First-principles data

rev-vdW-DF2 gives *CH2NH → *CH2N + *H over Mo(321) a N–H distance in the transition state, breaking bond of 1.42 Å, a magnitude of the TS imaginary frequency with the slab atoms held fixed of 1227 cm-1, a q_Bader(ads) at the TS of -1.17 e and a ZPE correction to the forward barrier of -0.17 eV.
rev-vdW-DF2 predicts that the reaction between adsorbed NH3 and adsorbed Cl giving adsorbed NH2 and adsorbed HCl on Si-terminated C49-TiSi2(021) (indexed with a < c < b) has a N–H distance in the transition state, breaking bond of 1.58 Å, a length of the forming H-Cl bond in the transition state of 1.41 Å, a magnitude of the TS imaginary frequency with the slab atoms held fixed of 200 cm-1, a q_Bader(ads) at the TS of -0.75 e and a ZPE correction to the forward barrier of -0.17 eV.
rev-vdW-DF2 gives bond cleavage in CHNH* yielding HCN* and H* on the Mo/N-terminated (001) facet of β-phase Mo2N a N–H distance in the transition state, breaking bond of 1.56 Å, a magnitude of the TS imaginary frequency with the slab atoms held fixed of 1079 cm-1, a q_Bader(ads) at the TS of -1.15 e and a ZPE correction to the forward barrier of -0.18 eV.
rev-vdW-DF2 predicts that the reaction NH* + O* → OH* + N* on Al/Ir-terminated IrAl(110) has a N–H distance in the transition state, breaking bond of 1.44 Å, a length of the forming H-O bond in the transition state of 1.18 Å, a magnitude of the TS imaginary frequency with the slab atoms held fixed of 1306 cm-1, a q_Bader(ads) at the TS of -2.14 e and a ZPE correction to the forward barrier of -0.13 eV.